Relaxed structures from a DFT study of O on As's site at the As core of the Lomer edge dislocation in GaAs (F-43m)

They can include metastable forms and reference structures, such as a clean host or a free molecule. Learned potentials proposed many of the starting structures, and made any amorphous part.

The defect in the dipole's cell (As279Ga280O, net moment 1 μB), relaxed in r2SCAN:
560
Lattice="19.9079 -20.1493 -2.0116 19.9108 20.1493 1.9971 0 0 16.0337" pbc="T T T"
Ga 19.906 -18.001 -0.007
As 22.016 -16.569 -0.008
As 18.017 -16.504 -0.006
Ga 24.434 -12.286 -0.009
Ga 20.447 -12.246 -0.007
Ga 16.553 -12.137 -0.006
Ga 12.637 -11.976 -0.003
As 26.511 -10.886 -0.01
As 18.537 -10.751 -0.006
As 22.458 -10.808 -0.008
As 10.615 -10.68 -0.005
As 14.64 -10.682 -0.005
Ga 8.632 -6.674 -0.002
Ga 12.598 -6.674 -0.004
Ga 16.493 -6.571 -0.005
Ga 20.371 -6.474 -0.007
Ga 24.387 -6.46 -0.009
Ga 28.477 -6.378 -0.009
Ga 32.574 -6.379 -0.01
As 10.615 -5.364 -0.003
As 6.727 -5.226 -0.002
As 14.504 -5.226 -0.004
As 18.352 -5.044 -0.006
As 22.322 -5.024 -0.008
As 26.366 -4.965 -0.008
As 34.684 -4.965 -0.012
As 30.525 -4.854 -0.012
Ga 9.398 -1.24 -0.003
Ga 11.833 -1.24 -0.003
Ga 5.551 -0.824 0
Ga 15.679 -0.823 -0.005
Ga 1.539 -0.742 0.002
Ga 19.693 -0.742 -0.005
Ga 23.732 -0.693 -0.004
Ga 37.32 -0.693 -0.01
Ga 27.81 -0.578 0.017
Ga 33.243 -0.578 0.016
As 19.55 -19.406 1.999
Ga 18.297 -15.097 1.996
Ga 22.256 -15.145 1.994
As 20.33 -13.67 1.996
As 24.344 -13.74 1.994
As 16.489 -13.511 2
Ga 18.533 -9.359 1.999
Ga 22.461 -9.361 1.996
Ga 26.503 -9.396 1.994
Ga 10.616 -9.331 1.994
Ga 14.621 -9.341 2.002
As 8.607 -8.02 2.001
As 12.624 -8.019 1.999
As 16.573 -7.942 2.001
As 20.473 -7.898 1.997
As 24.47 -7.923 1.996
As 28.51 -7.877 1.994
Ga 10.616 -4.031 2.001
Ga 6.845 -3.865 2.003
Ga 14.387 -3.864 2.001
Ga 18.159 -3.629 1.999
Ga 22.133 -3.593 1.996
Ga 26.23 -3.508 1.996
Ga 34.822 -3.508 1.992
Ga 30.526 -3.361 1.994
As 8.792 -2.514 2.001
As 12.439 -2.515 2.002
As 5.12 -2.217 2.004
As 16.111 -2.216 1.999
As 20.047 -2.151 1.998
As 24.061 -2.113 1.997
As 36.989 -2.114 1.991
As 28.23 -2 1.995
As 32.821 -2.001 1.994
Ga 8.176 1.908 2.003
Ga 13.055 1.909 2
Ga 4.036 2.098 2.005
Ga 17.197 2.098 1.998
Ga 21.235 2.148 1.998
Ga 25.209 2.216 1.997
Ga 35.844 2.215 1.992
Ga 28.961 2.871 1.995
Ga 32.088 2.869 1.991
As 10.618 3.105 2.001
As 6.23 3.465 2.003
As 15.002 3.465 2
As 19.124 3.58 1.999
As 23.124 3.645 1.997
As 26.852 3.981 1.996
As 34.199 3.979 1.992
O 30.526 4.159 1.991
Ga 8.601 7.718 2.001
Ga 12.633 7.718 2
Ga 16.708 7.863 1.999
Ga 20.695 7.903 1.997
Ga 24.588 8.012 1.996
Ga 28.505 8.173 1.995
As 10.617 9.242 2.001
As 14.631 9.263 2
As 18.683 9.341 1.998
As 22.604 9.399 1.996
As 26.501 9.467 1.995
Ga 24.649 13.578 1.996
Ga 16.756 13.689 2
Ga 20.771 13.675 1.998
As 18.821 15.125 1.999
As 22.789 15.105 1.997
Ga 30.527 5.388 3.76
As 28.565 6.749 3.93
As 32.488 6.75 3.928
Ga 19.953 -18.005 4.003
As 22.045 -16.566 4
As 18.082 -16.505 4.003
Ga 24.432 -12.285 3.999
Ga 20.443 -12.247 4.001
Ga 16.548 -12.142 4.006
Ga 12.583 -12.045 3.967
As 26.51 -10.886 3.998
As 18.531 -10.753 4.002
As 22.455 -10.809 4
As 10.615 -10.685 3.992
As 14.601 -10.731 3.976
Ga 8.634 -6.678 4.006
Ga 12.597 -6.678 4.004
Ga 16.494 -6.571 4.006
Ga 20.371 -6.474 4.001
Ga 24.387 -6.46 3.999
Ga 28.477 -6.378 3.997
Ga 32.574 -6.379 3.997
As 10.615 -5.365 4.005
As 6.729 -5.229 4.006
As 14.502 -5.229 4.005
As 18.352 -5.044 4.004
As 22.321 -5.024 4.001
As 26.366 -4.965 4
As 34.685 -4.965 3.996
As 30.525 -4.854 3.999
Ga 9.398 -1.241 4.006
Ga 11.833 -1.242 4.007
Ga 5.552 -0.825 4.008
Ga 15.679 -0.824 4.003
Ga 1.54 -0.744 4.008
Ga 19.692 -0.744 4.002
Ga 23.731 -0.693 3.998
Ga 37.321 -0.693 3.992
Ga 27.809 -0.578 3.973
Ga 33.243 -0.577 3.972
As 7.749 0.525 4.008
As 13.482 0.526 4.005
As 3.675 0.693 4.01
As 17.556 0.693 4.003
As 21.59 0.743 4.004
As 25.622 0.834 4.004
As 35.431 0.834 4
As 29.291 1.422 3.962
As 31.758 1.419 3.958
Ga 10.617 4.632 4.004
Ga 6.402 4.909 4.006
Ga 14.831 4.909 4.003
Ga 18.886 5.005 4.001
Ga 22.844 5.052 3.999
Ga 26.655 5.318 4.011
Ga 34.396 5.317 4.008
As 8.581 6.212 4.005
As 12.652 6.212 4.004
As 16.797 6.409 4.003
As 20.811 6.479 4
As 24.651 6.639 4.001
Ga 10.617 10.748 4.005
Ga 14.64 10.754 4.005
Ga 18.681 10.787 4.003
Ga 22.609 10.791 4.002
Ga 26.52 10.808 4.002
As 16.672 12.226 4.003
As 24.569 12.208 4.002
As 12.632 12.272 4.005
As 20.668 12.251 4.002
Ga 22.983 16.519 4.002
Ga 19.01 16.556 4.003
As 21.095 17.999 4.002
As 30.525 4.281 5.918
As 19.559 -19.405 6.006
Ga 18.305 -15.09 6.007
Ga 22.262 -15.142 6.004
As 20.337 -13.667 6.006
As 24.348 -13.738 6.004
As 16.483 -13.52 6.008
Ga 14.605 -9.371 5.988
Ga 18.531 -9.361 6.006
Ga 22.46 -9.361 6.004
Ga 26.503 -9.395 6.002
Ga 30.525 -9.4 6.002
Ga 10.616 -9.346 6.006
As 8.61 -8.03 6.005
As 12.621 -8.03 6.003
As 16.558 -7.961 5.998
As 20.47 -7.899 6.005
As 24.469 -7.923 6.003
As 28.51 -7.876 6.002
Ga 10.616 -4.036 6.012
Ga 6.846 -3.868 6.011
Ga 14.386 -3.868 6.01
Ga 18.157 -3.633 6.009
Ga 22.133 -3.591 6.003
Ga 26.236 -3.494 5.995
Ga 34.815 -3.494 5.991
Ga 30.526 -3.345 5.999
As 8.793 -2.517 6.01
As 12.438 -2.518 6.011
As 5.122 -2.219 6.013
As 16.109 -2.218 6.008
As 20.045 -2.152 6.007
As 24.061 -2.11 6.003
As 36.99 -2.11 5.996
As 28.235 -1.978 5.985
As 32.816 -1.978 5.983
Ga 8.183 1.908 6.011
Ga 13.048 1.909 6.008
Ga 4.056 2.097 6.013
Ga 17.177 2.097 6.007
Ga 21.188 2.144 6.008
Ga 25.114 2.212 6.011
Ga 35.938 2.212 6.006
Ga 28.789 2.691 6.011
Ga 32.26 2.689 6.007
As 10.617 3.106 6.009
As 6.241 3.466 6.011
As 14.991 3.466 6.008
As 19.096 3.583 6.007
As 23.058 3.644 6.007
As 26.762 3.935 6.005
As 34.288 3.933 6.001
Ga 8.601 7.718 6.009
Ga 12.633 7.718 6.008
Ga 16.71 7.863 6.007
Ga 20.699 7.902 6.005
Ga 24.593 8.008 6.008
Ga 28.558 8.104 5.965
As 10.617 9.243 6.009
As 14.632 9.263 6.009
As 18.686 9.34 6.006
As 22.61 9.397 6.005
As 26.54 9.417 5.976
Ga 24.648 13.578 6.006
Ga 16.756 13.689 6.008
Ga 20.771 13.675 6.007
As 18.821 15.125 6.007
As 22.789 15.105 6.007
Ga 19.957 -18.004 8.01
As 22.048 -16.566 8.009
As 18.085 -16.504 8.011
Ga 24.435 -12.284 8.008
Ga 20.449 -12.244 8.011
Ga 16.55 -12.144 8.011
Ga 12.624 -11.994 8.013
As 26.511 -10.884 8.007
As 18.535 -10.754 8.011
As 22.46 -10.806 8.01
As 10.615 -10.685 8.013
As 14.631 -10.695 8.012
Ga 8.634 -6.69 8.014
Ga 12.597 -6.689 8.012
Ga 16.481 -6.593 8.012
Ga 20.369 -6.474 8.009
Ga 24.388 -6.457 8.005
Ga 28.477 -6.376 8.006
Ga 32.574 -6.376 8.005
As 10.615 -5.376 8.013
As 6.732 -5.235 8.014
As 14.499 -5.235 8.012
As 18.341 -5.058 8.01
As 22.32 -5.023 8.008
As 26.368 -4.959 8.001
As 34.683 -4.959 7.997
As 30.525 -4.852 8.002
Ga 9.399 -1.241 8.013
Ga 11.833 -1.242 8.014
Ga 5.555 -0.825 8.016
Ga 15.676 -0.825 8.011
Ga 1.545 -0.745 8.017
Ga 19.687 -0.745 8.01
Ga 23.725 -0.696 8.01
Ga 37.326 -0.695 8.003
Ga 27.806 -0.615 8.005
Ga 33.246 -0.614 8.004
As 7.751 0.526 8.015
As 13.48 0.527 8.012
As 3.68 0.693 8.017
As 17.551 0.694 8.01
As 21.581 0.744 8.011
As 25.613 0.829 8.011
As 35.439 0.83 8.006
As 31.768 1.349 8.003
As 29.28 1.35 8.007
Ga 10.617 4.633 8.013
Ga 6.405 4.91 8.015
Ga 14.828 4.91 8.012
Ga 18.879 5.007 8.011
Ga 22.836 5.059 8.011
Ga 26.668 5.302 8.009
Ga 34.384 5.301 8.006
Ga 30.526 5.567 7.975
As 8.583 6.213 8.014
As 12.65 6.213 8.013
As 16.793 6.411 8.012
As 20.804 6.483 8.01
As 24.657 6.63 8.01
As 28.517 6.819 8
As 32.535 6.819 7.999
Ga 14.64 10.755 8.013
Ga 18.683 10.787 8.01
Ga 22.611 10.789 8.009
Ga 26.538 10.777 7.989
As 16.673 12.226 8.011
As 24.584 12.188 7.999
As 12.632 12.273 8.013
As 20.671 12.25 8.01
Ga 22.985 16.516 8.013
Ga 19.01 16.558 8.01
As 21.097 17.998 8.011
As 19.56 -19.406 10.012
Ga 18.306 -15.091 10.014
Ga 22.263 -15.142 10.013
As 20.337 -13.667 10.014
As 24.348 -13.738 10.012
As 16.484 -13.52 10.015
Ga 14.605 -9.371 10.036
Ga 18.532 -9.36 10.015
Ga 22.462 -9.358 10.014
Ga 26.503 -9.393 10.012
Ga 30.525 -9.398 10.011
Ga 10.616 -9.346 10.02
As 8.61 -8.03 10.023
As 12.621 -8.03 10.021
As 16.559 -7.96 10.025
As 20.471 -7.897 10.014
As 24.471 -7.917 10.013
As 28.509 -7.874 10.011
Ga 10.616 -4.036 10.014
Ga 6.846 -3.869 10.017
Ga 14.386 -3.869 10.015
Ga 18.156 -3.634 10.011
Ga 22.131 -3.593 10.012
Ga 26.229 -3.51 10.013
Ga 34.822 -3.51 10.009
Ga 30.526 -3.362 10.01
As 8.793 -2.518 10.016
As 12.438 -2.519 10.016
As 5.122 -2.22 10.019
As 16.109 -2.219 10.014
As 20.043 -2.154 10.012
As 24.059 -2.114 10.014
As 36.992 -2.114 10.007
As 28.226 -2.007 10.011
As 32.825 -2.007 10.01
Ga 8.184 1.908 10.019
Ga 13.047 1.909 10.016
Ga 4.058 2.097 10.021
Ga 17.174 2.098 10.014
Ga 21.184 2.145 10.014
Ga 25.111 2.212 10.013
Ga 35.941 2.212 10.009
Ga 28.789 2.686 10.013
Ga 32.261 2.684 10.009
As 10.617 3.106 10.018
As 6.243 3.467 10.019
As 14.989 3.466 10.016
As 19.093 3.583 10.016
As 23.055 3.645 10.014
As 26.762 3.932 10.012
As 34.288 3.93 10.009
As 30.525 4.278 10.011
Ga 8.601 7.719 10.018
Ga 12.632 7.719 10.018
Ga 16.707 7.865 10.016
Ga 20.693 7.906 10.015
Ga 24.59 8.006 10.013
Ga 28.518 8.156 10.012
As 10.617 9.245 10.018
As 14.63 9.265 10.018
As 18.682 9.343 10.016
As 22.607 9.396 10.014
As 26.51 9.454 10.012
Ga 24.661 13.556 10.012
Ga 16.755 13.693 10.013
Ga 20.773 13.675 10.014
As 18.823 15.126 10.014
As 22.801 15.091 10.013
Ga 19.954 -18.006 12.016
As 22.045 -16.567 12.017
As 18.083 -16.505 12.018
Ga 24.432 -12.285 12.017
Ga 20.444 -12.246 12.019
Ga 16.547 -12.142 12.016
As 26.51 -10.885 12.016
As 18.531 -10.753 12.019
As 22.456 -10.807 12.018
As 10.615 -10.685 12.035
As 14.6 -10.732 12.048
Ga 8.634 -6.678 12.022
Ga 12.597 -6.677 12.02
Ga 16.495 -6.571 12.018
Ga 20.372 -6.473 12.018
Ga 24.39 -6.456 12.02
Ga 28.477 -6.376 12.016
Ga 32.573 -6.376 12.015
As 10.615 -5.365 12.021
As 6.729 -5.228 12.023
As 14.503 -5.228 12.021
As 18.352 -5.043 12.018
As 22.322 -5.022 12.018
As 26.369 -4.958 12.024
As 34.682 -4.958 12.02
As 30.525 -4.852 12.019
Ga 9.399 -1.243 12.02
Ga 11.833 -1.243 12.02
Ga 5.555 -0.826 12.023
Ga 15.676 -0.825 12.018
Ga 1.546 -0.747 12.024
Ga 19.686 -0.747 12.017
Ga 23.726 -0.696 12.018
Ga 37.326 -0.695 12.011
Ga 27.806 -0.615 12.018
Ga 33.246 -0.614 12.016
As 7.751 0.525 12.022
As 13.479 0.526 12.02
As 3.68 0.693 12.024
As 17.551 0.693 12.017
As 21.581 0.743 12.017
As 25.614 0.83 12.015
As 35.439 0.83 12.011
As 31.768 1.349 12.015
As 29.28 1.35 12.019
Ga 10.617 4.633 12.022
Ga 6.405 4.91 12.024
Ga 14.828 4.909 12.021
Ga 18.879 5.007 12.02
Ga 22.836 5.058 12.017
Ga 26.667 5.303 12.014
Ga 34.384 5.302 12.011
Ga 30.526 5.567 12.046
As 8.583 6.213 12.023
As 12.65 6.213 12.022
As 16.793 6.411 12.021
As 20.804 6.482 12.018
As 24.657 6.63 12.017
As 28.517 6.819 12.023
As 32.535 6.819 12.022
Ga 14.639 10.756 12.022
Ga 18.68 10.791 12.02
Ga 22.61 10.79 12.018
Ga 26.536 10.778 12.036
As 16.67 12.232 12.021
As 24.583 12.189 12.026
As 12.633 12.275 12.022
As 20.67 12.252 12.019
Ga 22.987 16.514 12.014
Ga 19.012 16.556 12.019
As 21.099 17.995 12.016
Ga 12.582 -12.046 12.06
As 19.549 -19.404 14.021
Ga 18.298 -15.096 14.025
Ga 22.256 -15.145 14.023
As 20.331 -13.67 14.024
As 24.344 -13.74 14.021
As 16.489 -13.511 14.023
Ga 18.534 -9.358 14.022
Ga 22.461 -9.361 14.022
Ga 26.503 -9.395 14.02
Ga 30.525 -9.4 14.019
Ga 10.616 -9.329 14.031
Ga 14.621 -9.341 14.021
As 8.607 -8.018 14.028
As 12.624 -8.018 14.026
As 16.573 -7.942 14.022
As 20.473 -7.898 14.022
As 24.47 -7.922 14.021
As 28.51 -7.875 14.02
Ga 10.616 -4.031 14.026
Ga 6.845 -3.864 14.026
Ga 14.387 -3.864 14.025
Ga 18.16 -3.628 14.023
Ga 22.134 -3.591 14.023
Ga 26.236 -3.493 14.03
Ga 34.815 -3.493 14.026
Ga 30.526 -3.345 14.022
As 8.792 -2.514 14.026
As 12.439 -2.515 14.026
As 5.12 -2.216 14.028
As 16.111 -2.216 14.024
As 20.047 -2.149 14.024
As 24.061 -2.109 14.025
As 36.989 -2.109 14.019
As 28.236 -1.978 14.039
As 32.815 -1.977 14.037
Ga 8.183 1.907 14.027
Ga 13.049 1.908 14.024
Ga 4.056 2.096 14.029
Ga 17.177 2.097 14.022
Ga 21.188 2.143 14.021
Ga 25.114 2.212 14.015
Ga 35.939 2.212 14.011
Ga 28.789 2.692 14.014
Ga 32.261 2.69 14.01
As 10.618 3.105 14.026
As 6.241 3.466 14.028
As 14.991 3.466 14.024
As 19.095 3.582 14.024
As 23.058 3.644 14.021
As 26.762 3.935 14.018
As 34.289 3.933 14.015
Ga 8.601 7.718 14.028
Ga 12.633 7.719 14.026
Ga 16.709 7.864 14.026
Ga 20.698 7.903 14.023
Ga 24.593 8.008 14.019
As 10.617 9.244 14.027
As 14.632 9.264 14.026
As 18.685 9.342 14.024
As 22.61 9.397 14.022
As 26.541 9.417 14.048
Ga 24.648 13.578 14.019
Ga 16.753 13.694 14.028
Ga 20.77 13.676 14.023
As 18.82 15.127 14.025
As 22.789 15.105 14.021
As 30.525 4.282 14.105
Ga 28.559 8.104 14.058
As 7.748 0.526 16.032
As 13.482 0.527 16.029
As 3.675 0.693 16.033
As 17.556 0.694 16.026
As 21.591 0.745 16.026
As 25.623 0.835 16.022
As 35.43 0.834 16.018
Ga 10.617 4.632 16.031
Ga 6.402 4.908 16.033
Ga 14.831 4.908 16.03
Ga 18.886 5.004 16.03
Ga 22.844 5.053 16.028
Ga 26.656 5.315 16.012
Ga 34.397 5.314 16.009
As 8.581 6.212 16.031
As 12.652 6.212 16.03
As 16.797 6.408 16.03
As 20.811 6.479 16.028
As 24.652 6.638 16.024
Ga 14.639 10.755 16.03
Ga 18.681 10.788 16.028
Ga 22.608 10.791 16.025
Ga 26.521 10.808 16.021
As 16.672 12.227 16.029
As 24.569 12.207 16.023
As 12.632 12.274 16.031
As 20.668 12.252 16.027
Ga 22.982 16.521 16.027
Ga 19.009 16.559 16.03
As 21.095 18.001 16.028
As 29.291 1.422 16.062
As 31.758 1.419 16.058
As 28.564 6.749 16.094
As 32.489 6.749 16.093
Ga 30.527 5.388 16.265
